DFT results

According to r2SCAN+rVV10, K4LiIrSn9 in I4mm has a mean surface energy of the equilibrium shape of 0.20 J/m², a flatness of the equilibrium shape of 1 and a formation energy of a 5 nm particle of -0.207 eV per atom.